Calculated properties

Crystal; Symmetry; Functional; Bulk modulus [GPa]
Ca2La4Sn2CN; No. 139; DFT-PBEsol; 68
PdPt2Pb2; No. 166; DFT-PBEsol; 120